DFT results

| Formula | Space group | System | Method | Remark | Result | lab value |
|---|---|---|---|---|---|---|
| AgMg | R-3m | (10-10) slab, 4.3 Å thick film | DFT (LDA) | doubtful | average DOS within approximately ±0.2 eV of the Fermi level 0.459 states/eV per atom | - |
| t-zirconium oxide | - | (1 0 1) slab, 11.8 Å thick film | r2SCAN+D3(BJ) | - | ionisation energy 7.1 eV | - |
| Cd₂HgMg₂Se₄Te | C2 | (1 0 0) slab, 9.7 Å thick film | PET-OMAD-S (machine-learned potential) | - | specific surface energy 0.6 J/m² | - |
| AsGa₃PSb | P3m1 | - | DFT (PBEsol) | - | bulk elastic modulus 65 GPa | - |
| phenacite-type trigermanium tetranitride | - | (0001) slab, 6.2 Å thick film | PBE+D3 | - | calculated bandgap 1.1 eV | - |
| zinc tin trioxide | C2/m | - | DFT (PBE) | doubtful | harmonic average of the effective mass of holes over crystal directions 3.428 m0 | - |
| Hg₆MgSSeTe₆Zn | R3m | - | MACE-MPA-0 (machine-learned potential) | - | formation energy from the elements -0.3 eV/atom | - |
| rutile SnO2 | P42/mnm | N substituting for O, 1 in 16 | DFT (PBEsol) | - | total spin magnetic moment of the cell 1 μ_B; largest local magnetic moment (spin contribution) 0.679 μ_B | - |
| NaCu4Sb2 | R-3m | (11-20) surface, 6.4 Å film | DFT (PBE) | - | average DOS within approximately ±0.2 eV of the Fermi level 0.361 states/eV per atom | - |
| HgSiN2 | P3m1 | (11-20) surface, 6.3 Å film | DFT (PBE) | doubtful: the cells may differ in a second way, such as a distortion that only some of them made, so their differences needn't come from the stated change | conduction band minimum below the vacuum level 3.8 eV | - |
| BiO₂Y₂ | I4/mmm | - | DFT (PBE) | - | length of lattice vector a 3.888 Å; unit-cell edge length c 13.58 Å; density ρ 6.779 g/cm^3; average distance from each atom to its closest neighbor 2.503 Å; shortest interatomic distance d_min 2.233 Å | a = 3.873, c = 13.264 Å (ThCr2Si2 type, polycrystal, nominal O content x = 1.6, excess interstitial O, powder XRD Rietveld) |
| rhombohedral Al4C3 | R-3m | neutral C vacancy (6-fold site), under +1.5% of biaxial strain in the (0001) plane, 49-atom cell | DFT (PBEsol) | - | mean radial displacement of the defect's first coordination shell (positive outward) 0.055 Å; maximum host-atom displacement 0.098 Å | - |